Relaxed structures from a DFT study of the aqueous cleavage of the Sc-O bond of Sc(OH)2(H2O)-OSi(OH)3 (a cluster model of a silicate of Sc) by HCl; 3 further explicit waters, its parts already together

They can include metastable forms and fragments. Learned potentials proposed many of the starting structures.

The reactants' complex (1 Cl, 14 H, 10 O, 1 Sc and 1 Si atoms, singlet), relaxed in B3LYP-D4 in a continuum of water:
27
pbc="F F F"
O -2.012 0.939 -1.849
Si -1.162 -0.463 -2.153
O 0.031 -0.19 -3.242
O -2.136 -1.505 -2.982
O -0.668 -1.003 -0.739
Sc 0.404 -0.922 0.923
O 0.168 -2.717 1.653
O -1.266 0.046 1.985
O 2.252 -1.363 -0.209
Cl 2.694 1.01 -2.146
O 1.714 -0.488 2.701
O -1.519 2.241 0.472
O 1.03 1.222 0.512
H -2.375 1.425 -2.605
H 0.87 0.212 -2.913
H -2.972 -1.759 -2.565
H 0.55 -3.1 2.454
H -1.508 0.917 1.57
H 2.514 -0.679 -0.879
H 3.056 -1.574 0.292
H -1.181 0.203 2.938
H 1.928 0.426 2.948
H 1.597 -0.976 3.53
H -1.799 1.877 -0.405
H -1.984 3.082 0.594
H 1.532 1.329 -0.331
H 0.243 1.81 0.446

The products' complex (1 Cl, 14 H, 10 O, 1 Sc and 1 Si atoms, singlet), relaxed in B3LYP-D4 in a continuum of water:
27
pbc="F F F"
O 0.701 2.455 -2.162
Si -0.286 3.237 -1.144
O -1.815 2.685 -1.111
O -0.273 4.803 -1.624
O 0.392 3.051 0.368
Sc -0.34 -0.962 -0.352
O 0.463 -0.119 -1.988
O 0.9 0.416 0.899
O 1.494 -2.234 -0.035
Cl -1.445 -2.818 -1.565
O -1.889 0.287 -0.125
O 0.866 -3.934 2.004
O -0.931 -1.901 1.619
H 0.645 1.439 -2.136
H -1.916 1.752 -0.717
H -0.884 5.425 -1.202
H 0.3 -0.506 -2.86
H 1.858 0.268 0.874
H 1.413 -2.955 0.634
H 1.897 -2.631 -0.823
H 0.766 1.388 0.767
H -2.478 0.214 0.639
H -0.086 3.426 1.124
H 1.436 -3.977 2.788
H 0.589 -4.849 1.833
H -0.372 -2.658 1.917
H -1.005 -1.302 2.378

An intermediate (1 Cl, 14 H, 10 O, 1 Sc and 1 Si atoms, singlet), relaxed in B3LYP-D4 in a continuum of water:
27
pbc="F F F"
O -1.006 -2.291 -1.371
Si -0.147 -2.323 0.054
O -1.157 -2.307 1.347
O 0.575 -3.808 0.046
O 0.86 -1.09 0.024
Sc 1.281 0.84 0.24
O 0.966 1.048 2.209
O -0.889 1.361 -0.033
O 1.508 3.107 0.136
Cl 3.737 0.618 0.176
O 1.243 1.15 -2.009
O -1.242 0.185 -2.469
O -1.528 0.179 2.369
H -1.697 -2.957 -1.506
H -1.353 -1.429 1.761
H 0.988 -4.108 0.869
H 1.59 0.69 2.855
H -1.416 0.993 0.71
H 1.04 3.613 0.819
H 1.291 3.538 -0.706
H -1.245 -0.765 -2.197
H 1.965 0.755 -2.522
H 0.401 0.797 -2.393
H -1.26 0.994 -0.869
H -1.871 0.274 -3.2
H -0.592 0.515 2.509
H -2.044 0.424 3.151

An intermediate (1 Cl, 14 H, 10 O, 1 Sc and 1 Si atoms, singlet), relaxed in B3LYP-D4 in a continuum of water:
27
pbc="F F F"
O -2.328 2.218 0.805
Si -0.886 2.157 0.033
O -0.125 3.492 0.581
O -0.989 2.128 -1.585
O -0.094 0.756 0.441
Sc -0.499 -1.345 -0.445
O -0.671 -3.17 -1.079
O -0.449 -0.334 -2.216
O -0.203 -2.033 1.678
Cl -2.924 -0.874 0.066
O 1.728 -1.332 -0.346
O 0.745 0.224 2.913
O 2.164 0.262 -2.462
H -2.826 1.378 0.744
H 0.698 3.766 0.149
H -0.82 1.212 -1.98
H -0.771 -4.006 -0.606
H 0.243 0.668 1.374
H -0.947 -2.463 2.128
H 0.13 -1.338 2.292
H -0.881 -0.717 -2.994
H 2.095 -0.756 -1.072
H 2.168 -2.192 -0.428
H 1.691 0.318 3.106
H 0.282 0.647 3.654
H 2.291 1.195 -2.234
H 1.177 0.138 -2.517
